{"compound": "HfTa2VC3", "space_group": "R3m", "system": "neutral C vacancy (next to 6 Ta), 28-atom cell, from the pure elements", "method": "DFT-PBEsol", "formation energy [eV]": 0.38}